single Nb atom adsorbed on Ir(111) by transition-state theory on RPBE with r2SCAN+rVV10's prefactor (remark: the same calculation in r2SCAN+rVV10 missed its lab check on barriers) => Γ$_{hop}$ per path in the easiest direction at 25 °C 20000 s⁻¹, Γ$_{hop}$ per path in the easiest direction at 100 °C 880000 s⁻¹, Γ$_{hop}$ per path in the easiest direction at 250 °C 6.6e+07 s⁻¹, Γ$_{hop}$ per path in the easiest direction at 400 °C 7.3e+08 s⁻¹